* Cd3Zn3S4Se2 (C2), (100) surface plane, film 18.1 angstroms in thickness: HSE06 specific surface energy 0.35 J/m^2
* Ba2Sr2Pd (P4/mmm), neutral Sr vacancy (V_Sr) (10-fold site), 30-atom supercell, elemental reference states: r²SCAN formation energy E_f 1.61 eV
* CsRbPdH4 (I-4m2): r²SCAN heat of formation -0.34 eV per atom
* alpha-Cs2CdI4 (P21/m), Au substituting for Cd, 1 in 4: r2SCAN+D3(BJ)-ATM energy of substitution 2.69 eV
* FePt8, (100)-oriented film, ~8 Å thick ({110} of the parent cubic lattice): HSE06 magnetic moment 0.79 Bohr magnetons per atom
* Hf2Cr3Si (P63/mmc): GGA-PBEsol N(E) within ~0.4 eV of EF 0.885 states/eV per atom
* Hf2Pt2InBi (I-42d), neutral Bi-on-Pt antisite, 24-atom cell, from the pure elements: GGA-PBEsol formation energy E_f 5.93 eV
* Cd2SeTe (I-42d), (110) surface, 6.7 Å film: GGA-PBEsol electron affinity (EA) 3.98 eV